crystal  system  functional  remark  Arrhenius activation energy referenced to the adsorbed state at 250 °C [eV]  decadic logarithm of the rate coefficient in s⁻¹ for reaction out of the adsorbed state at 250 °C  log10 of forward reaction events per site per second at 250 °C, disregarding the reverse reaction
amorphous HfO2 with 6.7 OH per nm²  reaction Hf(NMe2)4 → HfC8H24N4(H)* (in which the surface's O-H bond parts, with what it took from the surface in brackets; Hf(NMe2)4 = tetrakis(dimethylamido)hafnium) at a full inhibitor layer of isopropanol (bound by iPrOH + OH* → C3H7O* + H2O; 5.0 per nm²), less one molecule per cell,, 1.19 nm² cell, gas at 10 Pa  transition-state theory on HSE06-D3(BJ)//r2SCAN+rVV10  not checked against measurements; one patch of a glass that a learned potential made; with estimated vibrations  1.09  -0.6  -11.7